Simulation summary

Cu7Ag (Pmmm) by BEEF-vdW => heat of formation 0.04 eV per atom
LaYMg6 (R-3m) by r²SCAN => heat of formation -0.12 eV per atom
Li6AuIn (R-3m) by r2SCAN+rVV10 => heat of formation -0.30 eV per atom
BaZn2As2 (P-3m1) by r²SCAN => heat of formation -0.80 eV per atom
Pd3Au5 (P-4m2) by r²SCAN => heat of formation -0.10 eV per atom
Ba24AuMo7O48 (P-1) by r²SCAN => heat of formation -2.69 eV per atom
lead orthovanadate (R-3m) by r²SCAN => heat of formation -2.05 eV per atom; vs measured: Pb3V2O8 (P21/c): formation enthalpy -567.7 kcal/mol (powder, 298.15 K, from the elements, solution calorimetry)
In3SbO7 (Pnma), without spin polarization by HSE => heat of formation -1.53 eV per atom